First-principles data

Calculations on CH$_3$C(CH$_3$)NCCH$_3$* dissociation to CH$_3$C(CH$_3$)N* + CH$_3$C* on NiAl(100)-Al with optB88-vdW//rev-vdW-DF2 (remark: not checked against measurements) yield a reaction energy E$_{rxn}$, non-interacting separate adsorbates of -0.99 eV.

With optB88-vdW//rev-vdW-DF2, we obtain for the splitting of surface-bound CH$_3$OH into surface-bound CH$_2$OH and one hydrogen adatom on rhodium (111) precovered with methylcyclopentadienyl at an areal density of 1.9 nm⁻² (slab cell with a surface area of 1.57 nm²) (remark: not checked against measurements) a reaction energy E$_{rxn}$, non-interacting separate adsorbates of -0.02 eV.

Calculations on the surface reaction SiH$_2$OCH$_3$(a) → SiHOCH$_3$(a) + H(a) on the Si termination of HfSi(210) (unit cell axes b < c < a) with RPBE//rev-vdW-DF2 (remark: not checked against measurements) yield a reaction energy E$_{rxn}$, non-interacting separate adsorbates of 0.14 eV.

Calculations on the reaction Si-N + HBr → Si-Br + H-N of one molecule with one Si-N bond in hydrogenated silicon-rich silicon nitride (SRN, a-SiN:H, H atomic fraction 13%) represented by Si$_{52}$N$_{56}$H$_{16}$ (at one 1.74 Å bond picked for a low transition state and for a low product, with the attacked Si bonded to 2 N and 2 Si, and the leaving N to 1 H and 2 Si at angles of 113° and 138° to the bond) with PBE0-D3(BJ) on r2SCAN+rVV10 geometries (remark: the same calculation in r2SCAN+rVV10 missed its lab check on reaction energies; the glass is a bond-switching model; the attacked bond doesn't fully break) yield an overall reaction energy from the free gas molecule and guest-free glass to the product (negative if downhill) of -0.84 eV.

Calculations on the reaction Zr(CH3CH(CH2)CH3)Br3* → Zr(CH3C(CH2)CH3)Br3* + H* on Al-terminated D023-ZrAl3(110) with optB88-vdW//rev-vdW-DF2 (remark: this method puts whole depositions too far uphill) yield a reaction energy E$_{rxn}$, non-interacting separate adsorbates of 0.02 eV.

Calculations on the reaction SiCl* → Cl* + Si* on Si-terminated tetragonal WSi2(112) precovered with 14.5 Si per nm² (slab cell with a surface area of 1.24 nm²) with RPBE//rev-vdW-DF2 (remark: not checked against measurements; the surface itself rearranges; the layer rearranges into a lower form than its reference; the search may have missed a lower arrangement of the layer) yield a reaction energy E$_{rxn}$, non-interacting separate adsorbates of -0.16 eV.

Calculations on the reaction TaH3(cyclo[CCHCHCHCH])(Cp)* → TaH3(Cp)* + cyclo[CCHCHCHCH]* on N-terminated ε-TaN(10-11) with optB88-vdW//rev-vdW-DF2 (remark: this method puts whole depositions too far uphill; an adsorbate's ring lies on the surface, and has nearly left its metal) yield a reaction energy E$_{rxn}$, non-interacting separate adsorbates of -0.33 eV.

With HSE06-D3(BJ)//r2SCAN+rVV10, we obtain for the reaction O-H* + Zr(MeCp)2Me(OMe) → O-Zr(MeCp)2(OMe)* + CH4 (first ligand exchange) on hydroxylated monoclinic ZrO2(-111), with 4.5 bridging OH per nm² (1.33 nm² cell) (remark: not checked against measurements) a final-state energy with the by-product desorbed, referenced to the isolated reactants of -2.98 eV, an E(separated products) − E(separated reactants) at the best site found of -3.27 eV, a relative energy of the adsorbed product state before desorption (separated reactants = 0) of -3.31 eV and an energy change on desorption of the product molecule (adsorbed → gas) of 0.33 eV.

With rev-vdW-DF2//r2SCAN+rVV10, we obtain for the etch step (*Ge)GeF3 + HF(g) + HF(g) → *GeH + GeF4(g) + HF(g) (HF breaking the last Ge-Ge back bond, with a second HF as the proton's relay; once the site has reacted with 2 HF) on Ge(111):H (1 H per top Ge) (A$_{cell}$ = 1.25 nm²) (remark: not checked against measurements; may include the relief of strain in an etched pit; other bonds change too; the product probably lies well above its usual form) a ΣE(isolated products) − ΣE(isolated reactants) of 1.23 eV.

Calculations on the reaction O-H* + Sn(iPr)(NMe2)3 → O-Sn(iPr)(NMe2)2* + HNMe2 (first ligand exchange) on SiO$_2$(101) (α-cristobalite, 4.9 single silanols/nm²) (A$_{cell}$ = 1.63 nm²) with RPBE//r2SCAN+rVV10 (remark: not checked against measurements; other bonds change too) yield a final-state energy with the by-product desorbed, referenced to the isolated reactants of -0.65 eV, a relative energy of the adsorbed product state before desorption (separated reactants = 0) of -0.21 eV and an energy change on desorption of the product molecule (adsorbed → gas) of -0.43 eV.

With r2SCAN+rVV10//rev-vdW-DF2, we obtain for breakdown of CHCHCCHCC already adsorbed on iridium (100) into CCHCC* and C$_2$H$_2$* (remark: not checked against measurements) a reaction energy E$_{rxn}$, non-interacting separate adsorbates of 0.03 eV.

Calculations on F–H bond scission of HF* to F* + H* over the Co/Si termination of CoSi$_2$(110) with rev-vdW-DF2 (remark: not checked against measurements) yield a reaction energy E$_{rxn}$, non-interacting separate adsorbates of -1.23 eV.

Calculations on the dissociation of adsorbed CH$_3$CHCH$_2$ to adsorbed CH$_3$CHCH and H on Sc/Si-terminated ScSi(010) (unit cell with c < a < b) with r2SCAN+rVV10//rev-vdW-DF2 (remark: not checked against measurements) yield a reaction energy E$_{rxn}$, non-interacting separate adsorbates of -0.01 eV.

Calculations on the reaction cyclo[CH(CH2CH3)CH2CH2CH2CH2]* → cyclo[C(CH2CH3)CH2CH2CH2CH2]* + H* on Al-terminated Ni2Al3(10-11) with RPBE//rev-vdW-DF2 (remark: not checked against measurements) yield a reaction energy E$_{rxn}$, non-interacting separate adsorbates of 0.03 eV.

Calculations on the reaction RuCl2* + H* → RuCl* + HCl* on Al/Ru-terminated RuAl(110) with optB88-vdW//rev-vdW-DF2 (remark: this method puts whole depositions too far uphill) yield a reaction energy E$_{rxn}$, non-interacting separate adsorbates of 1.36 eV.

Calculations on the ligand transfer F* + SiCl(CH3)3 → Cl* + SiF(CH3)3, which hands Cl to a top Ga atom (originally bonded to 5 F) on five-coordinate site of GaF$_3$(01$\bar{1}$2) (2.01 nm² slab cell) with HSE06-D3(BJ)//r2SCAN+rVV10 (remark: not checked against measurements; the ligand ends on another atom) yield an energy change of reaction, separated reactants to products after desorption of -0.61 eV and an energy of the desorbed gaseous product relative to its adsorbed state of 0.77 eV.

With rev-vdW-DF2, we obtain for the reaction Al(C2H5)(Cp)* → Al(C2H5)* + (Cp)* on Al/Sc-terminated Al3Sc(111) (remark: this method puts whole depositions too far uphill) a reaction energy E$_{rxn}$, non-interacting separate adsorbates of -0.90 eV.

Calculations on the etch step (*N)SiF3 + CF4(g) → *N(CF3) + SiF4(g) (CF4 breaking the last Si-N back bond; once the site has reacted with 2 HF) on a-Si$_3$N$_4$ slab carrying 4.3 F and 4.3 NH per nm² of surface (initial coordination shell of the reacting Si: 3 F at 1.57, 1.58 and 1.58 Å plus 1 N at 1.67 Å, scissile bond 1.67 Å, supercell area 1.16 nm²) with r2SCAN+rVV10 (remark: not checked against measurements; its edge-sharing tetrahedra may be unusually reactive; one patch of a glass that a learned potential made; one site of one small amorphous model; the surface is metastable, as it has a lower form) yield a ΣE(isolated products) − ΣE(isolated reactants) of -0.58 eV, a relative energy of the adsorbed product state (separated reactants = 0) of -0.95 eV and an energy required to desorb the volatile reaction product of 0.37 eV.

With r2SCAN+rVV10//rev-vdW-DF2, we obtain for the bond scission of adsorbed CH$_3$CHOH that gives CH$_3$CHO* and H* on platinum (111) (remark: not checked against measurements) a reaction energy E$_{rxn}$, non-interacting separate adsorbates of 0.17 eV.

Calculations on the reaction CH3* + H* → CH4(g) (recombinative desorption) at the two atoms of the upper terrace's last dimer (Si-CH3 and Si-H) on otherwise clean Si(001)-2×1 with rebonded SB steps (4.73 nm² cell) with RPBE//r2SCAN+rVV10 (remark: not checked against measurements; other bonds change too; the steps were kept buckled, though a level form with spins is lower in some methods) yield an energy change of reaction, final state = separated products of 1.26 eV.

Calculations on the reaction Cu(cod)* → Cu(cyclo[CH2CH2CHCHCH2CHCHCH])* + H* on Al/Cu-terminated η2-CuAl(001) (axes b < c < a) (cod: 1,5-cyclooctadiene) with rev-vdW-DF2 (remark: this method puts whole depositions too far uphill) yield a reaction energy E$_{rxn}$, non-interacting separate adsorbates of 0.46 eV.

With RPBE//r2SCAN+rVV10, we obtain for the reaction O-H* + O-SiH2(NEt2)* → (O)2SiH2* + HNEt2 (later ligand exchange; following O-H* + SiH2(NEt2)2 → O-SiH2(NEt2)* + HNEt2; the grafted Si is bonded to one O of the surface) on hydroxylated HfO$_2$($\bar{1}$11) of the monoclinic phase, with 2.3 terminal and 2.3 bridging OH groups per nm² (A$_{cell}$ = 1.31 nm²) (remark: not checked against measurements; other bonds change too) an energy of reaction including desorption of the gaseous product of -0.19 eV, an energy of reaction to the adsorbed products, without desorption of 0.25 eV and an energy change on desorption of the product molecule (adsorbed → gas) of -0.45 eV.

Calculations on the reaction Al(N(CH3)2)I2* → Al(N(CH3)2)I* + I* on Al/Cu-terminated θ-CuAl2(101) with r2SCAN+rVV10//rev-vdW-DF2 (remark: this method puts whole depositions too far uphill) yield a reaction energy E$_{rxn}$, non-interacting separate adsorbates of -0.09 eV.

Calculations on the reaction Ru(acac)2(CO)2* → Ru(acac)2(CO)* + CO* on Ru(10-11) (acac: acetylacetonate) with optB88-vdW//rev-vdW-DF2 (remark: this method puts whole depositions too far uphill) yield a reaction energy E$_{rxn}$, non-interacting separate adsorbates of -0.93 eV.

Calculations on CH$_3$CH$_2$OH* → CH$_3$CH$_2$O* + H* on Mo(110) precovered with 3.6 PF$_3$/nm² (slab cell with a surface area of 1.12 nm²) with rev-vdW-DF2 (remark: not checked against measurements) yield a reaction energy E$_{rxn}$, non-interacting separate adsorbates of -1.39 eV.

Calculations on the bond scission of adsorbed NiCl$_2$ that gives NiCl* and Cl* on nickel (111) with r2SCAN+rVV10//rev-vdW-DF2 (remark: this method puts whole depositions too far uphill) yield a reaction energy E$_{rxn}$, non-interacting separate adsorbates of 0.07 eV.

Calculations on the splitting of surface-bound SiH$_2$I$_2$ into surface-bound SiH$_2$I and I on the Co/Si-terminated (100) face of CoSi already carrying 4.3 PF$_3$ adsorbates per square nanometer (slab cell with a surface area of 1.17 nm²) with r2SCAN+rVV10//rev-vdW-DF2 (remark: not checked against measurements; the slab's lower magnetic state isn't used) yield a reaction energy E$_{rxn}$, non-interacting separate adsorbates of -0.84 eV.

With optB88-vdW//rev-vdW-DF2, we obtain for the reaction Hf(N(CH3)2)4(NH2)* → Hf(HN(CH3)2)(N(CH3)2)3(NH)* on Hf/N-terminated HfN(100) (remark: this method puts whole depositions too far uphill) a reaction energy E$_{rxn}$, non-interacting separate adsorbates of 0.10 eV.

With RPBE//rev-vdW-DF2, we obtain for the reaction Ni(CH2CHCH)(Cp)* → Ni(Cp)* + CH2CHCH* on Ni/Si-terminated NiSi(010) (axes b < a < c) (remark: this method puts whole depositions too far uphill; an adsorbate's ring lies on the surface, and has nearly left its metal) a reaction energy E$_{rxn}$, non-interacting separate adsorbates of -0.96 eV.